Simulation summary

InGaZnO₄ (amorphous), Zn atom (bonded to 4 O and 1 H; to 5 O without the defect; 1.68 Å from the defect) at interstitial H (charge -1; as H on metal; nearest metals Zn at 1.6 Å, Zn at 1.7 Å, In at 3.2 Å, In at 3.2 Å and Ga at 3.3 Å) by HSE06 on r²SCAN geometries (remark: such values missed their lab check; a learned potential made the glass; usually not the lowest form at this charge) -> C_Q(⁶⁷Zn) 17.3 MHz